At the r2SCAN+rVV10 level, the reaction aniline → NHPh* + H* (by N-H scission, opening one of the surface's Si-O bonds) on (101)-oriented α-cristobalite SiO2 with single ≡Si–OH groups at a surface concentration of 4.9 nm⁻² (1.63 nm² surface unit cell) (remark: this method missed its lab check on barriers) shows an ETS − EIS, with the adsorbed state as initial state (IS) of 2.11 eV and a TS energy relative to separated reactants of 1.26 eV.

According to r2SCAN+rVV10, the reaction Cl* + H* → HCl(g) (recombinative desorption) at the two atoms of one dimer (Ge-Cl and Ge-H) on otherwise clean Ge(001)-2×1 with its in-plane lattice constant strained by +1.5% (surface cell area 2.64 nm²) (remark: this method missed its lab check on barriers) has an E_act of 1.64 eV, an Eb,rev referenced to the adsorbed products of 0.00 eV and an energetic span δE, max(Ej − Ei) with state j after state i, desorption included of 1.97 eV.

At the rev-vdW-DF2 on r2SCAN+rVV10 geometries level, the reaction P-O + NH3 → P-NH2 + H-O of one molecule with one P-O bond in PSG with a 1:8 P:Si atomic ratio (modeled as Si32P4O74) (at a single typical bond 1.56 Å long, where the attacked phosphorus has 4 P–O bonds and the leaving oxygen has 1 O–P and 1 O–Si bonds 143° apart) (remark: barely checked against measurements; the glass is a bond-switching model; other bonds change too; probably about 0.2 eV too low, to judge by coupled cluster on molecules; the highest of 2 saddles; the H passes by way of another atom; includes the molecule's move from another atom, where it may react more easily; a higher saddle may lie on the way) shows a ΔE‡ relative to the molecule's lowest minimum beside the bond of 1.98 eV.

At the r2SCAN+rVV10 level, the reaction SnH3* + H* → SnH2* + H2(g) (elimination from an adsorbed fragment; the group's H leaves with the other site's H) at neighbouring atoms of two dimers in one row (Ge-SnH3 and Ge-H) on Si(001)-(2×1) with all other surface sites capped by H (surface cell area 2.36 nm²) (remark: not checked against measurements; a spin crossing wasn't calculated) shows an E_act of 1.75 eV and an energetic span δE, max(Ej − Ei) with state j after state i, desorption included of 1.75 eV.